DFT results

## gaseous SeCl4, name: selenium tetrachloride
r2SCAN-D4//ωB97X-D3(BJ) results
remark: not checked against measurements
vertical ionization energy: 10.25 eV
adiabatic ionization energy (the cation is in loosely held pieces): 9.87 eV
vertical electron affinity: 2.07 eV
anion vertical detachment energy: 4.53 eV